* OH on the bare TiN(100) surface, molecular adsorbate, areal density 0.86 nm⁻²: vdW-DF2 closest bonding distance of adsorbate O to surface Ti 1.89 Å